ZrHfCGe (P6̄m2), neutral Zr-on-Hf antisite, 32-atom cell by PBEsol → density of states within about 0.4 eV of the Fermi level 0.351 states/eV per atom
Ga₂Cu₂ScCa (P3̄m1) by HISS → density of states within about 0.4 eV of the Fermi level 0.336 states/eV per atom
Fe9Al7In5 (P1) by HSE03 → density of states within about 0.4 eV of the Fermi level 0.271 states/eV per atom, spin polarisation near the Fermi level -24.18 %, largest spin moment on one atom 2.812 μB
WTaSe₃Te (Imm2), neutral W-site vacancy, 24-atom cell by HSE06 → density of states within about 0.4 eV of the Fermi level 0.337 states/eV per atom
MgPd2Ag (P4/mmm) by r²SCAN → density of states within about 0.4 eV of the Fermi level 0.301 states/eV per atom
ZrHfCSb (P3̄m1), neutral native C interstitial, 32-atom cell by r2SCAN+SOC → density of states within about 0.4 eV of the Fermi level 0.424 states/eV per atom
Sr3MgN (Pm-3m), O substituting for N, 1 in 8 by PBEsol → density of states within about 0.4 eV of the Fermi level 0.792 states/eV per atom
W₄NbS₁₀ (Cm), neutral S-site vacancy (site 6 of 10), 30-atom cell by LDA → density of states within about 0.4 eV of the Fermi level 0.273 states/eV per atom
Al₂IrV (Fm3̄m), Pt replacing Ir, 1 in 8 by MS1 → density of states within about 0.4 eV of the Fermi level 0.366 states/eV per atom, spin polarisation near the Fermi level 40.02 %, net spin moment of the cell 22.88 μB, largest spin moment on one atom 2.338 μB
V₂TiSb (P4₂/mmc), neutral vanadium-on-Ti antisite, 32-atom cell by v2-sregTM → density of states within about 0.4 eV of the Fermi level 1.171 states/eV per atom
RhMg₂Si (P6₃/mmc), neutral Rh-site vacancy, 32-atom cell by optB86b-vdW → density of states within about 0.4 eV of the Fermi level 0.234 states/eV per atom
Mg2Ga (P-62c) by HSE06 (remark: doubtful) → density of states within about 0.4 eV of the Fermi level 0.261 states/eV per atom
HfTiGe (I4/mmm), neutral Ge-on-Hf antisite, 30-atom cell by HSE06 → density of states within about 0.4 eV of the Fermi level 0.599 states/eV per atom
C14 Laves phase Tc₂Sc, Zr replacing Sc, 1 in 12 by HSE06 → density of states within about 0.4 eV of the Fermi level 0.605 states/eV per atom
CrFe3Co4 (Fmm2) by r²SCAN (remark: doubtful) → density of states within about 0.4 eV of the Fermi level 0.869 states/eV per atom, spin polarisation near the Fermi level -50.93 %, largest spin moment on one atom 2.990 μB
alpha-AlTi₃C₂, Ge replacing C, 1 in 16 by r2SCAN+SOC → density of states within about 0.4 eV of the Fermi level 0.312 states/eV per atom
Mo2Ru5 (R-3m) by PBEsol → density of states within about 0.4 eV of the Fermi level 1.113 states/eV per atom
YSi₃ (I4/mmm), Ni replacing Si (site 2 of 2), 1 in 24 by BEEF-vdW → density of states within about 0.4 eV of the Fermi level 0.366 states/eV per atom
InNi₅P (P4/mmm), As replacing P, 1 in 4 by r²SCAN (remark: doubtful: the average over energy may be far from the value at the Fermi level itself, and can even change the other way) → density of states within about 0.4 eV of the Fermi level 0.397 states/eV per atom
AlGa₂Fe₅ (I4/mmm), Sn replacing Ga, 25% Sn by HSE06 → density of states within about 0.4 eV of the Fermi level 0.272 states/eV per atom, spin polarisation near the Fermi level -19.87 %, net spin moment of the cell 25.82 μB, largest spin moment on one atom 2.909 μB
Ti₄HfS₁₀ (P3̄m1), neutral Ti-site vacancy (site 1 of 2), 45-atom cell by rVV10 (remark: doubtful: the average over energy may be far from the value at the Fermi level itself, and can even change the other way) → density of states within about 0.4 eV of the Fermi level 0.190 states/eV per atom
Pt₄SSe₄Te₃ (P1) by rVV10 → density of states within about 0.4 eV of the Fermi level 0.344 states/eV per atom
RuMn₅Nb₆ (Immm), neutral Nb-site vacancy (next to 6 Mn, 6 Nb and 2 Ru), 24-atom cell by PBEsol → density of states within about 0.4 eV of the Fermi level 0.756 states/eV per atom
Mg2RuGa (P63/mmc), Co substituting for Ru, 1 in 8 by r²SCAN → density of states within about 0.4 eV of the Fermi level 0.537 states/eV per atom
Ag₃Ti₂ (I4/mmm) by r²SCAN → density of states within about 0.4 eV of the Fermi level 0.656 states/eV per atom, spin polarisation near the Fermi level 9.79 %, largest spin moment on one atom 0.902 μB
Zr3Fe2Cu (P4/mmm) by LDA → density of states within about 0.4 eV of the Fermi level 0.826 states/eV per atom
Zr₄ScSe₈ (R3̄m) by r²SCAN → density of states within about 0.4 eV of the Fermi level 0.419 states/eV per atom
MoNbTa₂Se₈ (P6̄m2), vanadium replacing Nb, 1 in 4 by r2SCAN+D3(BJ) (remark: doubtful) → density of states within about 0.4 eV of the Fermi level 0.286 states/eV per atom, spin polarisation near the Fermi level -22.81 %, net spin moment of the cell 9.825 μB
CoZrSi₃ (Cmmm), neutral Si-site vacancy (site 3 of 3), 50-atom cell by PBEsol → density of states within about 0.4 eV of the Fermi level 0.388 states/eV per atom
Pd₉NbHf₂ (P4/mmm), Mo replacing Hf, 1 in 4 by HSE06 → density of states within about 0.4 eV of the Fermi level 0.240 states/eV per atom, spin polarisation near the Fermi level 60.00 %, net spin moment of the cell 4.83 μB, largest spin moment on one atom 2.877 μB
Hf₃Te₂ (I4/mmm) by vdW-DF3-opt2 → density of states within about 0.4 eV of the Fermi level 0.661 states/eV per atom
luzonite Cu₃AsS₄ by vdW-DF3-opt1 → density of states within about 0.4 eV of the Fermi level 0.321 states/eV per atom